1. B1 NaBr, +3% [001] uniaxial strain, lateral dimensions fixed: PBEsol+D3(BJ) lowest optical phonon at the zone centre (negative if imaginary) 122.0 cm⁻¹, mean electronic relative permittivity 2.974, long-wavelength refractive index (mean over directions) 1.724, birefringence (extraordinary less ordinary index) 0.003 [measured: unstrained NaBr (Fm-3m): electronic permittivity = 2.62 (square of refractive index, labelled sodium D line), refractive index = 1.616 (at 2000 nm)]